Simulation summary

compound; system; functional; remark; C 1s binding energy shift relative to defect-free bulk in the initial-state approximation (single atom 1.3 Å from the defect centre) [eV]; C 1s binding energy shift relative to defect-free bulk in the initial-state approximation (single atom 2.6 Å from the defect centre) [eV]; initial-state contribution to the C 1s XPS binding-energy shift from the pristine crystal, averaged over 2 atoms 2.7 Å from the defect centre [eV]; initial-state contribution to the C 1s XPS binding-energy shift from the pristine crystal, averaged over 2 atoms 3.0 Å from the defect centre [eV]; C 1s BE(defective) − BE(pristine), initial state only, 2-atom mean for the lower-valued of 2 kinds of site at 3.1 Å from the defect centre [eV]; initial-state C 1s core-level shift (CLS, binding-energy scale) from pristine bulk for one atom in the shell 3.1 Å from the defect center, higher in value of the shell's 2 site classes [eV]
4H-SiC; N interstitial, 4H polytype, +1 charge state, C site with 4 Si neighbors at 1.88–1.90 Å; r2SCAN; such values missed their lab check; 2.86; 0.24; 0.33; 0.44; 0.60; 0.78